{"formula": "Yb3Pd2Ga9", "sg": "Immm", "xc": "r2SCAN meta-GGA", "volume [Å³ per atom]": 18}
{"formula": "monoclinic CH5NaO6P2", "sg": "P2_1/c", "xc": "r2SCAN+rVV10", "electrons per atom (filled shells, O 2p)": 5.0, "band centre from the valence band top (filled shells, O 2p) [eV]": -2.55}